Calculated properties

Task: estimate the DFT (r2SCAN) result for a small electron polaron in ScTaO$_{4}$ (space group Pnc2, no. 30).
Answer: trapping energy 0.30 eV, level below conduction band 1.07 eV, distortion energy 0.77 eV and hopping barrier 0.08 eV

Q: What does r²SCAN with HSE06 band edges give for a cobalt dopant on a lithium site in beta-Li$_{3}$BN$_{2}$ (site 4e at 0.24 0.21 0.31)?
A: The unpaired electrons (charge +2) is 4, the unpaired electrons (charge +1) is 3, the unpaired electrons (charge 0) is 2, the unpaired electrons (charge -1) is 1 and the unpaired electrons (charge -2) is 0.00.

Q: What does DFT (r2SCAN) give for a (10-10) slab of ScCuSi (space group P-62m, no. 189) (outermost layer ScCuSi, subsurface Cu)?
A: The work function is 3.65 eV.

Q: What does DFT (r2SCAN) give for BiFeO$_{4}$ (space group I4$_{1}$md, no. 109)?
A: The volume is 12.1 Å³ per atom.

Task: estimate the r²SCAN+rVV10 with HSE06 band edges result for a missing aluminum atom in MgAl$_{2}$Se$_{4}$ (space group R-3m, no. 166) (in the growth that favours it most) (remark: further charges may be stable).
Answer: formation energy with Fermi level at valence band top (charge +1) 1.04 eV, formation energy with Fermi level at valence band top (charge 0) 1.77 eV, formation energy with Fermi level at valence band top (charge -1) 2.40 eV, formation energy with Fermi level at valence band top (charge -2) 3.42 eV and formation energy with Fermi level at valence band top (charge -3) 4.68 eV

Task: estimate the DFT (r2SCAN) result for a (110) slab of TiAuIn (space group F-43m, no. 216) (outermost layer TiAuIn, subsurface TiAuIn, from the bulk band edges).
Answer: electron affinity 4.09 eV

Q: What does DFT (r2SCAN) give for a (331) slab of cubic CeO$_{2}$ (outermost layer O, subsurface Ce)?
A: The tensile surface stress averaged over directions is 1.9 N/m.

Task: estimate the DFT (r2SCAN) result for a dilute La solute in C54 TiSi2 (space group Fddd) (remark: it replaces Ti; with a chemical potential of -1.59 eV for the replaced atom).
Answer: heat of solution from its element 3.21 eV